Calculated properties

- Au2Nb (P6/mmm), Li replacing Au, sublattice concentration 1/18: r2SCAN+SOC density of states within about 0.4 eV of the Fermi level 0.356 states/eV per atom
- Ir6CoGa5 (Immm), neutral Ga vacancy (site 2 of 3), 24-atom cell: PBEsol density of states within about 0.4 eV of the Fermi level 0.588 states/eV per atom, spin polarisation near the Fermi level -27.60 %, net spin moment of the cell 4.47 μB, largest spin moment on one atom 1.698 μB
- Nb5Pd2 (I4/mmm), neutral C interstitial, 35-atom cell: HSE06 density of states within about 0.4 eV of the Fermi level 0.668 states/eV per atom
- CaZn3Al (I4mm), In substituting for Zn (4-fold site), 1 in 15: HSE06 density of states within about 0.4 eV of the Fermi level 0.352 states/eV per atom
- Ge10Si5C (Pm): GFN1-xTB (tight binding) density of states within about 0.4 eV of the Fermi level 0.124 states/eV per atom
- Sn4NiPd (P21/c): LDA density of states within about 0.4 eV of the Fermi level 0.377 states/eV per atom
- Pt3IrBa2Ge4 (P-4m2), neutral interstitial Ba, supercell size: 30 atoms: HSE06 density of states within about 0.4 eV of the Fermi level 0.328 states/eV per atom
- Rh2MgSi (Fm-3m): PBEsol density of states within about 0.4 eV of the Fermi level 0.372 states/eV per atom
- CsCl-type RuV, K replacing vanadium, sublattice concentration 1/16: HSE06 density of states within about 0.4 eV of the Fermi level 0.800 states/eV per atom
- InZn2Au2 (I4/mmm), Sn replacing In, sublattice concentration 1/5: WC density of states within about 0.4 eV of the Fermi level 0.304 states/eV per atom
- GaNb6Ti (Amm2), Mo replacing Ti, sublattice concentration 1/4: PBEsol density of states within about 0.4 eV of the Fermi level 0.990 states/eV per atom
- Ti2GeN (R-3m), Ga substituting for Ge, 1 in 7: r2SCAN+SOC density of states within about 0.4 eV of the Fermi level 0.619 states/eV per atom